Crystal; Symmetry; experimental value; Theory; Result
Ag2CdGeTe3Se; Cm; -; DFT-HSE06; calculated minimum direct band gap 0.64 eV
Ta3O2; P4/mmm; -; DFT-r2SCAN; cell volume per atom 14.4 Å3/atom
Sr2PbNbO6; P21/c; -; DFT-r2SCAN; "root-mean-square Fermi speed ⟨v_F²⟩^(1/2) 4.07 10⁵ m/s; plasma frequency along the a axis 2.50 eV; intraband plasma frequency for b-axis polarisation 2.48 eV; ωp,c 2.43 eV"
K7Th6F31; #146; -; DFT-r2SCAN; bulk modulus 46 GPa
HfNbONS2; #160; -; r2SCAN+rVV10; "G 37 GPa; Young's modulus 92 GPa"
TiO2-II(120) surface; -; TiO2 (rutile, P42/mnm): mean surface energy = 2.2 J/m² (calorimetry); DFT-r2SCAN; surface energy 1.17 J m-2
Ge2SbSe2; #160; -; HSE06+D3; calculated E_gap 0.19 eV
LiCu2TaTe4; #111; -; r2SCAN+rVV10; "G 13 GPa; Young's modulus 32 GPa"
PbYBiZrO6; #100; -; r2SCAN+rVV10; net magnetic moment μ 0.00 μB per atom
La3SnO; #221; -; Ziman's formula (on r2SCAN's electron-phonon coupling, with PBEsol's spin-orbit correction); phonon-limited TCR at 300 K (r2SCAN, including any SOC correction) 0.352 % per K
GdTiMoO6; #33; -; r2SCAN+U; "G 87 GPa; Young's modulus 225 GPa"
GdMn2O5; Pbam; density = 6.46 g/cm³ (X-ray); DFT-r2SCAN; "density 6.49 g/cm^3; E_compound − E_competing phases -73 meV atom⁻¹; atomisation energy per atom 5.78 eV/atom"
Li4MgZn12Al12; #217; -; DFT-r2SCAN; bulk modulus 76 GPa
Sr5Pd4S; #115; -; DFT-r2SCAN; enthalpy of formation -0.94 eV/atom
LiHf2N3; #71; -; DFT-r2SCAN; net magnetic moment μ 0.00 μB per atom
Ga3O4; #10; -; DFT-r2SCAN; "G 40 GPa; Young's modulus 104 GPa"